Calculated properties

r²SCAN+rVV10//rev-vdW-DF2 run on reaction Hf(CH3O)(MeCp)2(NH2)* → Hf(CH3OH)(MeCp)2(NH)* on Hf/N-terminated HfN(100) (remark: the same calculation in rev-vdW-DF2 missed its lab check; the barrier may be far too high, as the path may not begin at the reactant's lowest pose) finished: activation energy from the adsorbed reactant = 3.13 eV
r²SCAN with HSE06 band edges run on tetragonal lead titanate (space group No. 99), Pb-site Er, optimal growth conditions for doping, Er at -5.83 eV and Pb at 0 eV on a chemical-potential scale where the pure elements are 0 (remark: the guest's 4f shell is frozen; not checked against measurements) finished: defect formation energy at the valence band maximum (q = +1) = -1.64 eV, defect formation energy at the valence band maximum (q = 0) = 1.33 eV, energy of defect formation with the Fermi level at the gap centre = -0.11 eV
r²SCAN on PBEsol geometries run on rhodium (Rh) (space group No. 225), random distribution of Ta on the Rh sublattice, N_defects/N_sites = 12.0/100 finished: approximate Rh share of the projected DOS at the Fermi level = 95 %, approximate Ta share of the projected DOS at the Fermi level = 5 %
HISS run on P_Si–H complex near the Si(001)/HfO2 interface, 8.5 Å inside the Si from interface 1, where its top (001) surface meets HfO2 (remark: one site in one model; shallow levels aren't counted; the passivant doesn't stay bonded at the defect) finished: charge state of lowest formation energy with E_F at the silicon valence band edge = 2 e, stable charge state at the Si CBM = 0.00 e